| crystal | symmetry | system | functional | result |
|---|---|---|---|---|
| Ba3Ti2S7 | I4/mmm | - | revPBE0 | theoretical widest gap near the Fermi level 1.363 eV; theoretical gap between filled and empty levels 1.363 eV |
| zinc aluminate spinel | - | - | HSE06 hybrid DFT | theoretical widest gap near the Fermi level 5.981 eV; theoretical gap between filled and empty levels 5.981 eV |
| In1 N7 Sc4 Y2 | C2/m | neutral vacant Sc site (site 1 of 2), 42-atom supercell | HSE06 hybrid DFT | theoretical widest gap near the Fermi level 1.313 eV; theoretical gap between filled and empty levels 0.000 eV; net spin moment of the cell 3 μB; largest spin moment on one atom 0.532 μB |
| Cd4 Mn1 Se4 Te1 | I-4 | Te-site P, 1/4 substitution | HSE06 hybrid DFT | theoretical widest gap near the Fermi level 1.249 eV; net spin moment of the cell 19 μB; largest spin moment on one atom 4.449 μB |